r2SCAN+rVV10 gives glassy silicon-carbon-nitrogen (78 at.% Si, 13 at.% C and 9 at.% N, ρ = 2.483 g/cm³) (remark: a learned potential made the glass; this method failed its lab check; its conductivities tend to be low) an Allen-Feldman thermal conductivity at 600 K of 0.848 W/m·K.
r2SCAN+rVV10 predicts that glassy S0.5Si0.36Ge0.14 (remark: a learned potential made the glass; this method failed its lab check; its conductivities tend to be low) has an Allen-Feldman thermal conductivity at 100 K of 0.202 W/m·K, an Allen-Feldman thermal conductivity at 150 K of 0.235 W/m·K, an Allen-Feldman thermal conductivity at 200 K of 0.253 W/m·K, an Allen-Feldman thermal conductivity at 250 K of 0.265 W/m·K, an Allen-Feldman thermal conductivity at 400 K of 0.280 W/m·K and an Allen-Feldman thermal conductivity at 500 K of 0.284 W/m·K.
r2SCAN+rVV10 predicts that glassy Te0.56Ge0.31Se0.13 (remark: a learned potential made the glass; this method failed its lab check; its conductivities tend to be low) has an Allen-Feldman thermal conductivity at 100 K of 0.127 W/m·K, an Allen-Feldman thermal conductivity at 150 K of 0.132 W/m·K, an Allen-Feldman thermal conductivity at 200 K of 0.134 W/m·K, an Allen-Feldman thermal conductivity at 250 K of 0.135 W/m·K, an Allen-Feldman thermal conductivity at 400 K of 0.136 W/m·K and an Allen-Feldman thermal conductivity at 500 K of 0.136 W/m·K.
r2SCAN+rVV10 gives glassy aluminum calcium boron oxynitride (Al0.65Ca0.19B0.16O1.302N0.069) (remark: a learned potential made the glass; this method failed its lab check; its conductivities tend to be low) an Allen-Feldman thermal conductivity at 600 K of 1.30 W/m·K.
r2SCAN+rVV10 predicts that amorphous Ti80Bi20 oxide (remark: a learned potential made the glass; this method failed its lab check; its conductivities tend to be low) has an Allen-Feldman thermal conductivity at 100 K of 0.414 W/m·K, an Allen-Feldman thermal conductivity at 150 K of 0.620 W/m·K, an Allen-Feldman thermal conductivity at 200 K of 0.772 W/m·K, an Allen-Feldman thermal conductivity at 250 K of 0.881 W/m·K, an Allen-Feldman thermal conductivity at 400 K of 1.06 W/m·K and an Allen-Feldman thermal conductivity at 500 K of 1.11 W/m·K.
r2SCAN+rVV10 predicts that glassy Se0.81Si0.14Ge0.05 (remark: a learned potential made the glass; this method failed its lab check; its conductivities tend to be low) has an Allen-Feldman thermal conductivity at 100 K of 0.112 W/m·K, an Allen-Feldman thermal conductivity at 150 K of 0.118 W/m·K, an Allen-Feldman thermal conductivity at 200 K of 0.121 W/m·K, an Allen-Feldman thermal conductivity at 250 K of 0.123 W/m·K, an Allen-Feldman thermal conductivity at 400 K of 0.125 W/m·K and an Allen-Feldman thermal conductivity at 500 K of 0.126 W/m·K.
r2SCAN+rVV10 gives glassy Ta0.77Y0.23Ox (remark: a learned potential made the glass; this method failed its lab check; its conductivities tend to be low) an Allen-Feldman thermal conductivity at 600 K of 0.850 W/m·K.
r2SCAN+rVV10 predicts that glassy Hf0.93Pb0.07Ox (remark: a learned potential made the glass; this method failed its lab check; its conductivities tend to be low) has an Allen-Feldman thermal conductivity at 600 K of 0.952 W/m·K.
r2SCAN+rVV10 predicts that glassy Te0.66As0.34 (remark: a learned potential made the glass; this method failed its lab check; its conductivities tend to be low) has an Allen-Feldman thermal conductivity at 100 K of 0.124 W/m·K, an Allen-Feldman thermal conductivity at 150 K of 0.128 W/m·K, an Allen-Feldman thermal conductivity at 200 K of 0.130 W/m·K, an Allen-Feldman thermal conductivity at 250 K of 0.131 W/m·K, an Allen-Feldman thermal conductivity at 400 K of 0.132 W/m·K and an Allen-Feldman thermal conductivity at 500 K of 0.132 W/m·K.
r2SCAN+rVV10 predicts that glassy Bi0.16Nb0.15Te0.69Ox (remark: a learned potential made the glass; this method failed its lab check; its conductivities tend to be low) has an Allen-Feldman thermal conductivity at 100 K of 0.299 W/m·K, an Allen-Feldman thermal conductivity at 150 K of 0.388 W/m·K, an Allen-Feldman thermal conductivity at 200 K of 0.450 W/m·K, an Allen-Feldman thermal conductivity at 250 K of 0.495 W/m·K, an Allen-Feldman thermal conductivity at 400 K of 0.570 W/m·K and an Allen-Feldman thermal conductivity at 500 K of 0.594 W/m·K.
r2SCAN+rVV10 gives glassy Te0.49Se0.35Si0.1Ge0.06 (remark: a learned potential made the glass; the alloy has partly unmixed; this method failed its lab check; its conductivities tend to be low) an Allen-Feldman thermal conductivity at 600 K of 0.123 W/m·K.
r2SCAN+rVV10 predicts that glassy Ge0.27Sb0.25S0.24Se0.24 (remark: a learned potential made the glass; this method failed its lab check; its conductivities tend to be low) has an Allen-Feldman thermal conductivity at 600 K of 0.171 W/m·K.
r2SCAN+rVV10 predicts that amorphous Ti88Nb12 oxide (remark: a learned potential made the glass; this method failed its lab check; its conductivities tend to be low) has an Allen-Feldman thermal conductivity at 100 K of 0.518 W/m·K, an Allen-Feldman thermal conductivity at 150 K of 0.755 W/m·K, an Allen-Feldman thermal conductivity at 200 K of 0.926 W/m·K, an Allen-Feldman thermal conductivity at 250 K of 1.05 W/m·K, an Allen-Feldman thermal conductivity at 400 K of 1.25 W/m·K and an Allen-Feldman thermal conductivity at 500 K of 1.32 W/m·K.
r2SCAN+rVV10 predicts that glassy Al0.85W0.15Ox (remark: a learned potential made the glass; this method failed its lab check; its conductivities tend to be low) has an Allen-Feldman thermal conductivity at 100 K of 0.419 W/m·K, an Allen-Feldman thermal conductivity at 150 K of 0.657 W/m·K, an Allen-Feldman thermal conductivity at 200 K of 0.841 W/m·K, an Allen-Feldman thermal conductivity at 250 K of 0.977 W/m·K, an Allen-Feldman thermal conductivity at 400 K of 1.21 W/m·K and an Allen-Feldman thermal conductivity at 500 K of 1.29 W/m·K.
r2SCAN+rVV10 gives glassy Ta0.47Lu0.27Hf0.26Ox (remark: a learned potential made the glass; this method failed its lab check; its conductivities tend to be low) an Allen-Feldman thermal conductivity at 100 K of 0.362 W/m·K, an Allen-Feldman thermal conductivity at 150 K of 0.489 W/m·K, an Allen-Feldman thermal conductivity at 200 K of 0.586 W/m·K, an Allen-Feldman thermal conductivity at 250 K of 0.658 W/m·K, an Allen-Feldman thermal conductivity at 400 K of 0.779 W/m·K and an Allen-Feldman thermal conductivity at 500 K of 0.817 W/m·K.
r2SCAN+rVV10 gives glassy silicon-nitrogen (62 at.% Si and 38 at.% N, ρ = 2.305 g/cm³) (remark: a learned potential made the glass; this method failed its lab check; its conductivities tend to be low) an Allen-Feldman thermal conductivity at 100 K of 0.389 W/m·K, an Allen-Feldman thermal conductivity at 150 K of 0.566 W/m·K, an Allen-Feldman thermal conductivity at 200 K of 0.684 W/m·K, an Allen-Feldman thermal conductivity at 250 K of 0.763 W/m·K, an Allen-Feldman thermal conductivity at 400 K of 0.882 W/m·K and an Allen-Feldman thermal conductivity at 500 K of 0.919 W/m·K.